Simulation summary

Calculations on NH₄B₃O₅ [C2/c, monoclinic] with r2SCAN with spin–orbit coupling yield a VB spin splitting of 0.00 meV, a k-linear spin-splitting coefficient of the valence band of 0.00 eV Å, a CB spin splitting of 0.00 meV and a CB spin-splitting coefficient α of 0.00 eV Å.
With r2SCAN with spin–orbit coupling, we obtain for Li4MgSeO6 [C2] a VB spin splitting of 0.00 meV and a CB spin splitting of 0.00 meV.
With r2SCAN with spin–orbit coupling, we obtain for LiAg₂AsBr₆ [R3, rhombohedral] a VB spin splitting of 6 meV, a k-linear spin-splitting coefficient of the valence band of 0.10 eV Å, a CB spin splitting of 26 meV and a CB spin-splitting coefficient α of 0.33 eV Å.
Calculations on SrReH₉ [P6₃/mmc, hexagonal] with r2SCAN with spin–orbit coupling yield a VB spin splitting of 0.00 meV, a k-linear spin-splitting coefficient of the valence band of 0.00 eV Å, a CB spin splitting of 0.00 meV and a CB spin-splitting coefficient α of 0.00 eV Å.
With r2SCAN with spin–orbit coupling, we obtain for KSeCN [P21/c] a VB spin splitting of 0.00 meV, a k-linear spin-splitting coefficient of the valence band of 0.00 eV Å, a CB spin splitting of 0.00 meV and a CB spin-splitting coefficient α of 0.00 eV Å.
Calculations on trirutile-type magnesium bismuthate with r2SCAN with spin–orbit coupling yield a VB spin splitting of 0.00 meV, a k-linear spin-splitting coefficient of the valence band of 0.00 eV Å, a CB spin splitting of 0.00 meV and a CB spin-splitting coefficient α of 0.00 eV Å.
Calculations on Li4HfTiO6 [C2] with r2SCAN with spin–orbit coupling yield a VB spin splitting of 3 meV and a CB spin splitting of 0.00 meV.
With r2SCAN with spin–orbit coupling, we obtain for La3GaOS5 [Pnma] a VB spin splitting of 0.00 meV, a k-linear spin-splitting coefficient of the valence band of 0.00 eV Å, a CB spin splitting of 0.00 meV and a CB spin-splitting coefficient α of 0.00 eV Å.